crystal, symmetry, case, theory, result
alpha-Al₂O₃, R3̄c, "technetium dopant on an aluminum site (Tc_Al), charge 0, spin 1, about C1 symmetry, nucleus: Al with 6 O at 1.85 to 1.98 Å, 3.51 Å from the atom with the most spin", r²SCAN on HSE06 geometries, ²⁷Al quadrupolar coupling constant 1.76 MHz; integrated spin magnetization in the atom's Voronoi volume 0.004 electrons
AlN, -, "hafnium–titanium defect pair (Hf_Al–Ti_Al), charge +1, spin 1/2, about Cs symmetry, nucleus: Al with 4 N at 1.88 to 1.93 Å, 2.99 Å from the atom with the most spin", HSE06, ²⁷Al quadrupolar coupling constant 4.22 MHz; asymmetry parameter η 0.58; integrated spin magnetization in the atom's Voronoi volume 0.008 electrons; Ns↑ − Ns↓ in the atom's PAW sphere 0.002 electrons; p-orbital spin population in the atom's PAW sphere 0.001 electrons; Nd↑ − Nd↓ in the atom's PAW sphere 0.002 electrons